DFT results

Formula & Symmetry & Theory & V/N [Å³/atom] \\
\hline
ZnZr6N4 & Cmcm, no. 63 & r²SCAN & 14.3 \\
Mg4TiN4 & Cmcm, no. 63 & r²SCAN & 12.2 \\
V2Hg2C & P-3m1, no. 164 & r²SCAN & 14.9 \\
Ni2Po & P-3m1 & r²SCAN & 18.6 \\
Fe2GeAs & P21/c, no. 14 & r²SCAN & 13.8 \\
Hf10Ga3Pb2C6 & P-6m2, no. 187 & r²SCAN & 16.7 \\
Sc5Zr7Ni8Cu4Sn12 & Pm, no. 6 & r²SCAN & 19.3 \\
Zr6In2C3Bi4 & C2/m, no. 12 & r²SCAN & 22.0 \\